Relaxed structures from a DFT study of interstitial Cu at the P core of the 30° Shockley partial in InP (F-43m)

They can include metastable forms and reference structures, such as a clean host or a free molecule. Learned potentials proposed many of the starting structures, and made any amorphous part.

The defect in the dipole's cell (CuIn288P288, charge +1), relaxed in r2SCAN:
577
Lattice="22.3452 -20.4671 0.9988 21.172 20.4671 -0.9253 0 0 16.707" pbc="T T T"
P 13.006 9.788 -0.414
In 27.552 7.219 -0.255
P 27.512 9.775 -0.256
In 15.43 10.643 -0.273
In 29.907 10.641 -0.341
P 17.896 6.396 -0.226
P 25.144 6.374 -0.194
In 20.318 7.237 -0.186
P 20.285 9.788 -0.206
In 22.7 10.633 -0.202
P 15.465 13.2 -0.249
P 22.698 13.188 -0.162
In 17.89 14.048 -0.171
In 25.104 14.037 -0.198
P 22.822 2.965 -0.094
In 25.229 3.82 -0.129
In 17.973 3.851 -0.129
P 17.964 16.603 -0.078
P 25.128 16.592 -0.114
In 20.387 17.472 -0.056
In 22.943 0.411 0.026
P 13.517 -0.484 0.14
In 15.852 0.434 0.052
P 18.298 -3.841 0.217
In 28.002 -2.981 0.235
In 13.541 -3.041 0.299
P 32.976 -3.739 0.366
In 11.173 -6.573 0.486
In 32.948 -6.318 0.48
P 11.222 -4.055 0.497
P 8.734 -7.284 0.621
In 6.343 -3.006 0.739
In 35.416 -2.923 0.847
P 6.391 -0.441 0.872
In 4.057 0.471 0.993
P 42.963 -0.438 1.1
In 40.567 0.426 1.167
P 4.408 3.005 1.243
P 35.619 -0.393 1.279
In 6.858 3.836 1.299
P 6.921 6.391 1.415
In 35.925 3.885 1.518
P 9.971 -0.64 1.634
P 35.967 6.437 1.558
In 9.357 7.21 1.609
P 11.89 2.921 1.708
P 33.519 3.127 1.69
In 31.146 7.285 1.703
P 31.128 9.832 1.731
In 11.793 10.676 1.657
In 14.293 3.832 1.836
P 14.243 6.386 1.754
P 28.762 6.385 1.828
P 16.652 9.793 1.822
In 26.312 10.627 1.839
In 28.831 3.825 1.89
P 21.526 6.379 1.905
In 16.664 7.239 1.851
In 23.939 7.226 1.894
P 23.903 9.781 1.883
In 19.073 10.64 1.881
P 19.091 13.195 1.92
P 26.303 13.183 1.875
In 21.506 14.048 1.936
P 31.264 -0.454 1.979
P 19.189 2.976 1.963
P 26.431 2.968 1.962
In 21.602 3.827 1.977
P 21.565 16.604 2.029
In 23.975 17.47 2
P 24.176 -0.444 2.11
In 12.237 0.411 2.142
In 19.347 0.426 2.13
In 26.579 0.414 2.071
In 21.934 -16.619 2.25
P 16.949 -0.433 2.19
P 19.529 -17.482 2.298
P 22.004 -14.061 2.335
In 24.419 -13.212 2.339
In 21.995 -6.397 2.339
P 21.93 -3.839 2.263
In 17.099 -2.989 2.306
In 24.345 -2.996 2.271
In 33.509 0.661 2.332
In 17.198 -13.196 2.398
P 24.445 -10.653 2.371
P 17.2 -10.64 2.427
In 19.609 -9.799 2.377
In 26.865 -9.808 2.414
P 19.584 -7.242 2.361
P 26.857 -7.249 2.384
In 14.749 -6.411 2.449
P 14.706 -3.851 2.41
P 29.234 -3.839 2.355
In 31.654 -2.95 2.392
In 29.279 -6.396 2.457
In 9.957 -3.106 2.479
P 31.727 -10.684 2.555
In 12.373 -9.824 2.567
P 12.354 -7.272 2.61
P 34.163 -7.217 2.595
In 7.53 -6.437 2.717
In 36.595 -6.392 2.826
P 7.556 -3.885 2.776
In 7.818 0.431 2.803
P 36.658 -3.835 2.918
In 39.105 -3.005 3.017
P 2.974 -0.438 3.1
P 39.371 -0.457 3.237
In 0.584 0.437 3.161
In 36.98 0.375 3.349
P 8.13 2.93 3.372
P 37.097 2.959 3.571
In 10.582 3.73 3.731
P 10.581 6.312 3.719
In 34.772 7.266 3.664
In 32.379 3.986 3.807
P 32.342 6.514 3.795
In 12.994 7.222 3.822
P 13.004 9.792 3.765
In 29.924 10.656 3.831
P 17.886 6.38 3.947
In 27.558 7.237 3.917
P 27.523 9.792 3.918
In 15.427 10.647 3.899
P 15.454 13.206 3.927
P 15.522 2.972 3.957
P 30.034 2.967 3.966
In 17.946 3.827 4.023
In 25.222 3.824 4.039
P 25.151 6.379 3.979
In 20.307 7.229 3.985
P 20.286 9.784 3.969
In 22.701 10.636 3.974
P 22.714 13.194 4.013
In 17.879 14.046 4.01
In 25.123 14.052 3.978
In 30.125 0.387 4.106
P 22.818 2.97 4.069
P 17.943 16.602 4.112
P 25.188 16.614 4.06
In 20.363 17.466 4.126
P 27.733 -0.453 4.196
P 20.585 -0.44 4.2
In 15.648 0.428 4.226
In 22.98 0.419 4.187
P 23.131 -17.473 4.335
In 25.55 -16.611 4.338
In 20.721 -2.994 4.345
In 18.316 -16.629 4.396
P 25.628 -14.055 4.432
In 20.794 -13.211 4.43
P 23.209 -7.246 4.433
P 18.319 -3.845 4.384
P 25.566 -3.849 4.376
In 27.987 -2.996 4.418
P 13.215 -0.437 4.366
P 18.387 -14.065 4.473
In 28.051 -13.208 4.496
P 20.811 -10.65 4.464
P 28.091 -10.646 4.513
In 15.999 -9.804 4.526
In 23.226 -9.805 4.455
P 15.974 -7.25 4.519
In 18.376 -6.402 4.45
In 25.629 -6.405 4.461
P 32.991 -3.728 4.54
In 13.469 -2.99 4.474
P 13.6 -10.657 4.622
In 30.517 -9.794 4.623
P 30.533 -7.222 4.564
In 11.111 -6.364 4.671
In 32.953 -6.31 4.654
P 11.055 -3.771 4.688
P 8.729 -7.257 4.796
In 6.43 -2.999 4.907
In 35.457 -2.966 5.019
P 6.735 -0.44 4.995
In 4.289 0.429 5.135
In 33.595 0.654 5.13
P 42.882 -0.442 5.291
In 40.492 0.429 5.371
P 4.443 2.983 5.41
P 35.841 -0.469 5.483
In 6.877 3.82 5.458
P 6.93 6.381 5.579
In 35.952 3.894 5.677
P 35.976 6.444 5.741
In 9.358 7.212 5.776
In 11.791 10.681 5.832
P 11.83 2.888 5.913
P 33.564 3.104 5.863
P 14.223 6.367 5.934
In 31.138 7.296 5.901
P 31.125 9.84 5.912
In 14.254 3.806 6.008
In 28.813 3.83 6.032
P 28.754 6.39 6
In 16.648 7.231 6.012
P 16.646 9.786 5.993
In 26.31 10.621 6.015
P 19.19 2.98 6.119
P 26.414 2.968 6.134
In 21.604 3.829 6.141
P 21.527 6.379 6.077
In 23.941 7.224 6.065
P 23.901 9.778 6.059
In 19.07 10.632 6.054
P 19.093 13.188 6.091
P 26.296 13.175 6.058
In 21.508 14.046 6.106
P 31.471 -0.382 6.18
In 19.354 0.433 6.244
P 21.572 16.604 6.193
In 23.981 17.478 6.157
P 24.153 -0.45 6.296
P 16.967 -0.441 6.264
In 26.545 0.414 6.27
In 21.921 -16.616 6.428
P 21.93 -3.847 6.443
P 19.512 -17.479 6.475
P 21.999 -14.058 6.512
In 24.413 -13.201 6.517
P 24.446 -10.643 6.546
P 19.581 -7.237 6.545
In 21.996 -6.404 6.519
P 14.706 -3.86 6.533
P 29.261 -3.816 6.528
In 17.095 -2.995 6.451
In 24.344 -3.001 6.451
In 17.205 -13.191 6.575
P 17.201 -10.635 6.612
In 19.609 -9.796 6.558
In 26.868 -9.798 6.593
P 26.867 -7.238 6.559
In 14.754 -6.419 6.604
In 29.292 -6.379 6.633
In 31.684 -2.906 6.568
In 12.086 0.405 6.555
P 31.727 -10.683 6.73
In 12.372 -9.829 6.702
P 12.356 -7.279 6.698
P 34.16 -7.214 6.772
In 7.524 -6.453 6.905
In 9.922 -3.105 6.915
In 36.593 -6.396 7.015
P 7.525 -3.905 6.998
P 36.646 -3.841 7.126
In 39.084 -2.99 7.206
P 3.004 -0.427 7.188
In 7.674 0.448 7.227
In 0.608 0.437 7.277
P 39.311 -0.44 7.461
In 36.919 0.455 7.605
P 8.082 2.966 7.575
P 9.925 -0.63 7.737
P 37.099 3.009 7.761
In 34.76 7.279 7.84
In 10.545 3.753 7.924
P 10.569 6.329 7.898
P 13.003 9.798 7.941
In 32.365 3.902 7.953
P 32.351 6.457 7.961
In 12.984 7.23 7.994
In 29.906 10.64 8.012
P 15.544 2.984 8.123
P 29.997 3 8.129
P 17.89 6.405 8.115
In 27.548 7.217 8.098
P 20.284 9.785 8.147
P 27.51 9.773 8.097
In 15.43 10.643 8.073
P 15.465 13.2 8.102
In 30.181 0.452 8.21
P 22.799 2.96 8.247
In 25.217 3.818 8.221
In 17.954 3.863 8.162
P 25.138 6.371 8.158
In 20.315 7.234 8.155
In 22.699 10.631 8.15
P 22.697 13.186 8.191
In 17.889 14.048 8.181
In 25.103 14.035 8.155
P 25.128 16.59 8.239
P 20.551 -0.451 8.348
P 27.786 -0.437 8.343
In 15.831 0.441 8.34
P 17.964 16.603 8.276
In 20.387 17.472 8.297
In 22.959 0.408 8.372
P 23.137 -17.474 8.501
In 25.558 -16.614 8.498
In 20.714 -3.008 8.519
P 13.508 -0.483 8.487
In 18.329 -16.619 8.582
P 25.63 -14.057 8.597
In 20.798 -13.207 8.609
P 20.818 -10.647 8.64
In 23.232 -9.802 8.635
P 23.217 -7.243 8.611
In 18.361 -6.396 8.63
In 25.637 -6.399 8.636
P 18.296 -3.828 8.559
P 25.58 -3.841 8.551
In 13.542 -3.041 8.64
In 28.002 -2.981 8.587
P 18.392 -14.058 8.653
In 28.057 -13.22 8.663
P 28.091 -10.656 8.688
In 15.983 -9.799 8.705
P 15.953 -7.237 8.7
P 30.529 -7.227 8.742
P 32.976 -3.74 8.72
P 13.573 -10.629 8.8
In 30.515 -9.799 8.799
In 11.173 -6.573 8.837
In 32.948 -6.318 8.834
P 11.224 -4.054 8.848
P 8.734 -7.285 8.974
In 6.342 -3.006 9.091
In 35.416 -2.924 9.201
P 6.391 -0.443 9.225
In 4.056 0.47 9.347
P 42.963 -0.438 9.454
In 40.568 0.426 9.521
P 35.619 -0.393 9.633
P 4.405 3.004 9.598
In 6.853 3.837 9.656
P 6.919 6.392 9.771
In 35.925 3.885 9.872
P 35.967 6.437 9.912
P 9.967 -0.639 9.98
P 33.52 3.127 10.043
In 9.353 7.212 9.963
In 11.791 10.679 10.013
P 11.878 2.926 10.059
P 14.235 6.398 10.105
In 31.145 7.285 10.056
P 31.128 9.833 10.084
In 14.271 3.85 10.165
In 28.827 3.825 10.241
P 28.76 6.385 10.18
In 16.653 7.249 10.181
In 23.934 7.218 10.246
P 16.651 9.8 10.174
P 23.898 9.774 10.236
In 19.074 10.641 10.232
In 26.309 10.622 10.192
P 26.301 13.179 10.228
P 31.263 -0.454 10.332
P 19.149 2.973 10.305
P 26.425 2.967 10.311
In 21.633 3.819 10.343
P 21.511 6.367 10.257
P 19.091 13.196 10.272
In 21.506 14.048 10.288
In 26.583 0.413 10.424
P 21.565 16.604 10.382
In 23.975 17.47 10.354
P 16.923 -0.424 10.53
P 24.179 -0.447 10.462
In 19.443 0.344 10.469
In 12.228 0.419 10.481
In 21.935 -16.619 10.603
P 21.934 -3.843 10.616
In 24.351 -3 10.623
P 19.529 -17.482 10.651
P 22.005 -14.061 10.688
In 24.419 -13.212 10.693
P 24.445 -10.653 10.724
In 19.609 -9.799 10.729
P 19.583 -7.239 10.712
P 26.857 -7.249 10.737
In 21.998 -6.402 10.692
P 29.234 -3.839 10.709
In 17.114 -3.037 10.672
In 31.654 -2.951 10.746
In 33.508 0.66 10.685
In 17.198 -13.195 10.751
P 17.2 -10.639 10.78
In 26.865 -9.808 10.768
In 14.751 -6.409 10.801
In 29.279 -6.396 10.811
P 14.705 -3.841 10.762
In 9.956 -3.106 10.829
P 31.726 -10.682 10.911
In 12.374 -9.822 10.92
P 12.355 -7.268 10.962
P 34.162 -7.215 10.95
Cu 17.187 1.854 10.971
In 7.528 -6.439 11.069
P 7.555 -3.886 11.129
In 36.596 -6.393 11.179
In 7.817 0.431 11.155
P 36.658 -3.836 11.271
In 39.105 -3.005 11.37
P 2.974 -0.438 11.454
In 0.584 0.437 11.515
P 39.371 -0.457 11.59
In 36.98 0.375 11.702
P 8.132 2.931 11.728
P 37.097 2.959 11.924
In 34.772 7.266 12.017
In 10.582 3.735 12.089
P 10.58 6.314 12.075
P 32.342 6.515 12.148
P 13.004 9.79 12.122
In 32.379 3.986 12.158
In 12.992 7.221 12.18
In 29.922 10.653 12.184
P 15.548 2.962 12.282
P 30.034 2.967 12.317
P 17.886 6.445 12.301
P 25.147 6.377 12.332
In 20.328 7.247 12.346
In 27.556 7.235 12.27
P 20.29 9.796 12.323
P 27.52 9.79 12.271
In 15.426 10.647 12.254
In 22.707 10.642 12.329
P 15.454 13.206 12.281
In 25.125 14.053 12.331
P 22.816 2.959 12.437
In 25.226 3.823 12.393
P 22.715 13.198 12.366
In 17.879 14.047 12.363
P 25.189 16.615 12.413
In 23 0.407 12.549
In 30.125 0.387 12.46
In 18.019 3.94 12.481
P 17.943 16.602 12.466
In 20.363 17.467 12.479
P 20.601 -0.454 12.582
P 27.733 -0.453 12.551
P 23.13 -17.473 12.69
In 18.316 -16.629 12.749
In 25.548 -16.611 12.694
P 25.567 -3.849 12.732
In 20.739 -3.012 12.708
P 13.162 -0.457 12.72
In 15.581 0.35 12.677
P 18.387 -14.065 12.826
P 25.627 -14.055 12.786
In 20.794 -13.211 12.782
P 20.812 -10.65 12.816
In 23.226 -9.805 12.809
P 23.209 -7.246 12.789
In 18.379 -6.41 12.806
In 25.63 -6.406 12.815
P 18.33 -3.845 12.756
In 13.462 -3.011 12.836
In 27.988 -2.996 12.772
In 28.05 -13.207 12.851
P 28.09 -10.646 12.868
In 15.999 -9.804 12.88
P 15.973 -7.248 12.873
P 30.533 -7.221 12.919
P 32.99 -3.728 12.894
P 13.6 -10.656 12.975
In 30.516 -9.793 12.979
In 11.107 -6.37 13.025
In 32.952 -6.31 13.009
P 11.046 -3.777 13.041
P 8.726 -7.26 13.149
In 6.43 -2.999 13.26
P 6.737 -0.439 13.349
In 35.457 -2.967 13.372
In 4.29 0.429 13.489
In 33.595 0.654 13.484
P 42.882 -0.442 13.644
In 40.491 0.429 13.724
P 35.841 -0.47 13.836
P 4.445 2.983 13.764
In 6.88 3.82 13.813
P 6.931 6.381 13.934
In 35.951 3.894 14.03
P 35.975 6.444 14.094
In 9.358 7.212 14.134
P 33.563 3.104 14.215
In 11.791 10.68 14.189
P 11.851 2.881 14.262
P 14.236 6.352 14.282
In 31.138 7.295 14.254
P 31.124 9.839 14.266
In 14.277 3.791 14.409
In 28.816 3.831 14.383
P 21.53 6.383 14.437
P 28.754 6.39 14.353
In 16.65 7.241 14.397
In 23.946 7.226 14.423
P 16.646 9.793 14.352
P 23.903 9.78 14.413
In 19.072 10.636 14.412
In 26.312 10.622 14.37
P 19.094 13.191 14.445
P 26.296 13.175 14.412
P 31.47 -0.381 14.534
P 19.214 2.982 14.519
P 26.417 2.968 14.486
In 21.628 3.834 14.521
In 21.509 14.048 14.46
P 21.573 16.605 14.546
In 23.981 17.479 14.511
In 19.361 0.426 14.621
In 26.547 0.414 14.628
P 16.973 -0.453 14.659
P 24.155 -0.451 14.663
P 19.511 -17.479 14.829
In 21.92 -16.616 14.782
P 21.933 -3.847 14.812
In 17.097 -3.01 14.828
In 24.347 -3.002 14.809
P 21.999 -14.058 14.866
In 17.205 -13.192 14.928
In 24.412 -13.2 14.871
P 24.445 -10.643 14.9
In 19.61 -9.799 14.911
In 26.867 -9.798 14.948
P 19.582 -7.24 14.9
P 26.867 -7.237 14.914
In 21.997 -6.405 14.877
P 14.704 -3.863 14.893
P 29.26 -3.816 14.882
In 31.683 -2.905 14.921
In 12.079 0.402 14.935
P 17.201 -10.636 14.965
In 14.753 -6.423 14.962
In 29.291 -6.378 14.987
P 31.727 -10.683 15.084
In 12.372 -9.83 15.056
P 12.355 -7.28 15.052
P 34.16 -7.216 15.127
In 7.524 -6.453 15.26
In 9.921 -3.108 15.273
In 36.593 -6.396 15.37
P 7.523 -3.905 15.351
P 36.646 -3.841 15.479
P 3.005 -0.426 15.542
In 39.084 -2.99 15.56
In 0.608 0.437 15.631
In 7.674 0.45 15.582
P 39.31 -0.44 15.814
P 8.095 2.967 15.926
In 36.919 0.455 15.958
P 9.921 -0.633 16.099
P 37.098 3.009 16.114
In 34.76 7.278 16.194
In 10.562 3.749 16.283
In 32.365 3.902 16.306
P 10.575 6.325 16.251
P 32.35 6.457 16.314
In 12.995 7.217 16.353
P 15.568 2.968 16.497
P 29.998 3 16.482
In 30.182 0.453 16.564
P 20.534 -0.433 16.742
P 27.787 -0.436 16.699
P 23.137 -17.474 16.854
In 18.328 -16.619 16.935
In 25.558 -16.614 16.851
P 25.581 -3.841 16.909
In 20.703 -2.989 16.879
P 18.391 -14.058 17.006
P 25.63 -14.057 16.951
In 20.798 -13.208 16.963
In 28.057 -13.22 17.017
P 28.091 -10.656 17.041
P 20.818 -10.648 16.994
In 23.231 -9.802 16.989
P 23.217 -7.244 16.968
In 18.362 -6.401 16.986
In 25.636 -6.398 16.991
In 15.983 -9.8 17.059
P 15.953 -7.241 17.056
P 30.529 -7.227 17.096
P 13.572 -10.631 17.153
In 30.515 -9.799 17.154
